compound  symmetry  system  functional  remark  net magnetic moment μ [μB per atom]
MnAl  P4/mmm  -  PBEsol+SOC  -  0.92
Gd2AsO2  I4/mmm  -  r2SCAN+SOC  -  2.79
Co2 Ni1 Pt1  I4/mmm  -  HISS  -  1.45
V4ZrS5Se5  P3m1  -  DFT-LDA  -  0.22
Al1 As4 Ga1 In1 V1  Pm  uniaxially strained by +1.6% along [100]  r²SCAN  -  0.25
Fe2Al  P-3m1  -  r²SCAN  -  1.60
Ni1 Sn1  P6₃/mmc  lattice fixed to that of IrSn  WC  -  0.00
F4 Mo1 N2  P1̄  P = 1 GPa  HSE  -  0.29
Cd3 Mn3 Se4 Te2  P3m1  -  GGA-PBEsol  not the ground state  1.24
K₂NaCuF₆ elpasolite  -  -  r²SCAN  -  0.20
Ga2 Mn1 Ni3  P3̄m1  -  r²SCAN  -  0.77
V4Se5S3  Cm  -  rVV10  -  0.24
Ag2 Ge1 Ni1 S4  I4̄  -  HSE  -  0.25
antiperovskite Mn3PtN  Pm-3m  on the lattice of Mn3CuN  r²SCAN  -  2.18
C2 Hf1 N2 V3  P3m1  lattice fixed to that of HfTa₃C₂N₂  GGA-PBEsol  -  0.23
LaCo3Cu2  P6/mmm  -  WC  -  0.63